{"formula": "Rh3VS4", "sg": "P-43m, no. 215", "xc": "r2SCAN", "V/N [Å3/atom]": 20.4}
{"formula": "CsDyMgCl6", "sg": "P312, no. 149", "xc": "r²SCAN+rVV10", "V/N [Å3/atom]": 32.9}
{"formula": "Ni5Ir", "sg": "C2/m, no. 12", "xc": "r2SCAN", "V/N [Å3/atom]": 11.3}
{"formula": "FeRuAl2", "sg": "P2/m, no. 10", "xc": "r2SCAN", "V/N [Å3/atom]": 13.0}
{"formula": "CsK2CeF6", "sg": "R3, no. 146", "xc": "r²SCAN+U", "V/N [Å3/atom]": 22.4}
{"formula": "Pd6Ga", "sg": "R-3m, no. 166", "xc": "r2SCAN", "V/N [Å3/atom]": 14.9}
{"formula": "RbMn2PuI8", "sg": "P-3, no. 147", "xc": "r²SCAN+U", "V/N [Å3/atom]": 44.6}
{"formula": "Ba3SrCa", "sg": "Cmcm, no. 63", "xc": "r2SCAN", "V/N [Å3/atom]": 58.8}
{"formula": "Mg2TiIr5Si2", "sg": "P4/mbm", "xc": "r2SCAN", "V/N [Å3/atom]": 14.9}
{"formula": "Sc4CoCu", "sg": "P4/mmm, no. 123", "xc": "r2SCAN", "V/N [Å3/atom]": 19.6}
{"formula": "Sr5Mg", "sg": "C2/m, no. 12", "xc": "r2SCAN", "V/N [Å3/atom]": 50.5}
{"formula": "Fr2Cu3SnF12", "sg": "R-3m, no. 166", "xc": "r²SCAN+U", "V/N [Å3/atom]": 16.7}
{"formula": "Sr2MnPt2", "sg": "Immm, no. 71", "xc": "r2SCAN", "V/N [Å3/atom]": 24.0}
{"formula": "KCrGeS3", "sg": "P21/m, no. 11", "xc": "r2SCAN", "V/N [Å3/atom]": 22.8}
{"formula": "Sc6Sn2ON", "sg": "Fm-3m, no. 225", "xc": "r2SCAN", "V/N [Å3/atom]": 17.5}
{"formula": "ZrFeRhAl", "sg": "F-43m, no. 216", "xc": "r2SCAN", "V/N [Å3/atom]": 14.7}
{"formula": "Sc4PS2", "sg": "Cmcm", "xc": "r2SCAN", "V/N [Å3/atom]": 18.7}
{"formula": "Ni12GaSn3", "sg": "P4/mmm", "xc": "r2SCAN", "V/N [Å3/atom]": 12.2}
{"formula": "ZrTi3Nb3", "sg": "P21/m, no. 11", "xc": "r2SCAN", "V/N [Å3/atom]": 18.4}
{"formula": "Mg2AuGe", "sg": "P4/mmm", "xc": "r2SCAN", "V/N [Å3/atom]": 17.9}
{"formula": "Mg2ZrPd9", "sg": "P4/mmm", "xc": "r2SCAN", "V/N [Å3/atom]": 15.5}
{"formula": "MgPtCuAu", "sg": "Pmmm, no. 47", "xc": "r2SCAN", "V/N [Å3/atom]": 14.9}
{"formula": "BaPdInSn", "sg": "R3m, no. 160", "xc": "r2SCAN", "V/N [Å3/atom]": 29.5}
{"formula": "Ag2AuF3", "sg": "C2/m, no. 12", "xc": "r2SCAN", "V/N [Å3/atom]": 15.3}